Within DFT-PBEsol, (La, Al) co-substituted perovskite SrTiO3 (1 La on Sr sites and 1 Al on Ti sites per 4 formula units) (lowest arrangement found, (111) film clamped to the lattice of SrRuO3, space group P1, pseudocubic axes a ≤ b ≤ c, single domain at 0 K and fixed strain) (remark: the same calculation in r2SCAN+rVV10 missed its lab check; functionals disagree on how polar it is; for one orientation of the dopants; seems to include a switch that may be irreversible; the cell is polar, so this may be a frozen ferroelectric's response; omits the quantum motion that keeps real SrTiO3 non-polar) is found to have a ΔD/(ε_0 ΔE) normal to the film between E = ±1 MV/cm of 136, a field-induced polarization perpendicular to the film at 1 MV/cm, for the stiffer field polarity of 8.03 μC/cm2 and an electrostatic energy density stored at 1 MV/cm in the dielectrically stiffer direction along the film normal of 3.76 J/cm³.
the Sr3Hf2O7 member of the Ruddlesden-Popper homologous series ((001) film at +2% biaxial strain, space group Cmc21, the ideal Ruddlesden-Popper cell's axes a ≤ b, single domain at 0 K and fixed strain) was studied in r²SCAN+rVV10 with PBEsol's Born charges and ε∞ (remark: not checked against measurements; the cell is polar, so this may be a frozen ferroelectric's response), where its ΔD/(ε_0 ΔE) normal to the film between E = ±1 MV/cm equals 15.9, its change in out-of-plane polarization from 0 to 1 MV/cm equals 1.32 μC/cm2 and its electrostatic energy density stored at 1 MV/cm along the film normal equals 0.65 J/cm³.
Within r²SCAN+rVV10 with PBEsol's Born charges and ε∞, the Sr4Ti3O10 member of the Ruddlesden-Popper homologous series ((001) film at -3% biaxial strain, space group Cmce, the ideal Ruddlesden-Popper cell's axes a ≤ b, single domain at 0 K and fixed strain) (remark: this method missed its lab check; the Ruddlesden-Popper cell can't hold tilts that may lower it) is found to have a ΔD/(ε_0 ΔE) normal to the film between E = ±1 MV/cm of 62.3, a change in out-of-plane polarization from 0 to 1 MV/cm of 5.42 μC/cm2 and an electrostatic energy density stored at 1 MV/cm along the film normal of 2.70 J/cm³.
anatase TiO2 with 1 Bi for Ti and 1 F for O in 8 formula units (lowest arrangement found, stress-free, space group Cm, the ideal anatase cell's axes a ≤ b, single domain at 0 K and fixed strain) was studied in r²SCAN+rVV10 with PBEsol's Born charges and ε∞ (remark: this method missed its lab check; functionals give different space groups; the cell is polar, so this may be a frozen ferroelectric's response), where its effective dielectric constant along the b axis over a ±1 MV/cm field range equals 106, its P(1 MV/cm) − P(0) along b equals 9.32 μC/cm2 and its charged energy density for a b-axis field of 1 MV/cm equals 3.80 J/cm³.
anatase TiO2 with 1 Ce for Ti in 16 formula units (stress-free, space group C2, the ideal anatase cell's axes a ≤ b, single domain at 0 K and fixed strain) was studied in DFT (LDA) (remark: the same calculation in r2SCAN+rVV10 missed its lab check), where its effective dielectric constant along the b axis over a ±1 MV/cm field range equals 71.2, its induced polarisation along the b axis at 1 MV/cm, in the stiffer sense equals 6.10 μC/cm2, its stored energy density at 1 MV/cm along the b axis for the stiffer field polarity equals 2.77 J/cm³, its b-axis polarization induced by a 1 MV/cm field of the softer polarity equals 6.33 μC/cm2 and its energy-storage density W at E = 1 MV/cm (E ∥ b, softer polarity) equals 2.85 J/cm³.
Zr-alloyed SrTiO3 perovskite with 1 Zr on the Ti sublattice per 4 formula units ((111) film at -2% biaxial strain, space group P1, pseudocubic axes a ≤ b ≤ c, single domain at 0 K and fixed strain) was studied in DFT (LDA) (remark: the same calculation in r2SCAN+rVV10 missed its lab check; for one orientation of the dopants; seems to include a switch that may be irreversible; the cell is polar, so this may be a frozen ferroelectric's response; omits the quantum motion that keeps real SrTiO3 non-polar), where its ΔD/(ε_0 ΔE) normal to the film between E = ±1 MV/cm equals 174, its field-induced polarization perpendicular to the film at 1 MV/cm, for the stiffer field polarity equals 10.51 μC/cm2 and its electrostatic energy density stored at 1 MV/cm in the dielectrically stiffer direction along the film normal equals 4.28 J/cm³.
Within DFT-PBEsol, a rutile cell of 8 TiO2 formula units in which zirconium replaces 4 of the titanium atoms (one quasi-random cell, stress-free, space group P1, the ideal rutile cell's axes a ≤ b, single domain at 0 K and fixed strain) (remark: the same calculation in r2SCAN+rVV10 missed its lab check; the cell is polar, so this may be a frozen ferroelectric's response; undoped rutile TiO2 comes out much too soft) is found to have a large-signal ε_r (E ∥ c, ±1 MV/cm) of 155, an induced polarization P_ind at E = 1 MV/cm (along c, stiffer polarity) of 10.31 μC/cm2, an energy-storage density W at E = 1 MV/cm (E ∥ c, stiffer polarity) of 4.71 J/cm³, a ΔP_c at 1 MV/cm (E ∥ c, softer sense) of 16.96 μC/cm2 and a c-axis energy storage density (ESD) at 1 MV/cm for the softer polarity of 8.63 J/cm³.
Within DFT (LDA), perovskite SrTiO3 with 3 Ba for Sr in 4 formula units (lowest arrangement found, (001) film at -2% biaxial strain, space group P4mm, pseudocubic axes a ≤ b, single domain at 0 K and fixed strain) (remark: the same calculation in r2SCAN+rVV10 missed its lab check; for one orientation of the dopants; the cell is polar, so this may be a frozen ferroelectric's response; omits the quantum motion that keeps real SrTiO3 non-polar) is found to have a ΔD/(ε_0 ΔE) normal to the film between E = ±1 MV/cm of 32.0, a field-induced polarization perpendicular to the film at 1 MV/cm, for the stiffer field polarity of 2.61 μC/cm2 and an electrostatic energy density stored at 1 MV/cm in the dielectrically stiffer direction along the film normal of 1.28 J/cm³.
(N, F) co-doped anatase TiO2 (1 N_O + 1 F_O in 8 f.u.) (lowest arrangement found, stress-free, space group Cmm2, the ideal anatase cell's axes a ≤ b, single domain at 0 K and fixed strain) was studied in DFT (LDA) (remark: the same calculation in r2SCAN+rVV10 missed its lab check), where its effective dielectric constant along the b axis over a ±1 MV/cm field range equals 54.2, its P(1 MV/cm) − P(0) along b equals 4.71 μC/cm2 and its charged energy density for a b-axis field of 1 MV/cm equals 2.35 J/cm³.
Within r²SCAN+rVV10 with PBEsol's Born charges and ε∞, a rutile cell of 8 TiO2 formula units in which silicon replaces 1 of the titanium atoms ((101) film clamped to the lattice of IrO2, space group P-1, the ideal rutile cell's axes, single domain at 0 K and fixed strain) (remark: this method missed its lab check; undoped rutile TiO2 comes out much too soft) is found to have a ΔD/(ε_0 ΔE) normal to the film between E = ±1 MV/cm of 110, a change in out-of-plane polarization from 0 to 1 MV/cm of 9.65 μC/cm2 and an electrostatic energy density stored at 1 MV/cm along the film normal of 4.73 J/cm³.
perovskite-type SrZrO3 ((001) film at -3% biaxial strain, space group P21/m, pseudocubic axes a ≤ b, single domain at 0 K and fixed strain) was studied in DFT (LDA) (remark: not checked against measurements), where its ΔD/(ε_0 ΔE) normal to the film between E = ±1 MV/cm equals 48.2, its change in out-of-plane polarization from 0 to 1 MV/cm equals 4.18 μC/cm2 and its electrostatic energy density stored at 1 MV/cm along the film normal equals 2.05 J/cm³.
Within DFT (LDA), rutile TiO2 with 1 Ti replaced by Mg and 2 interstitial hydrogen in a supercell of 16 formula units (lowest arrangement found, stress-free, space group P-1, the ideal rutile cell's axes a ≤ b, single domain at 0 K and fixed strain) (remark: the same calculation in r2SCAN+rVV10 missed its lab check; the rutile cell can't hold a distortion that may lower it; functionals disagree on whether it's polar; undoped rutile TiO2 comes out much too soft) is found to have a large-signal ε_r (E ∥ c, ±1 MV/cm) of 183, a c-axis induced polarization at E = 1 MV/cm of 16.12 μC/cm2 and an energy storage density at 1 MV/cm along c of 7.52 J/cm³.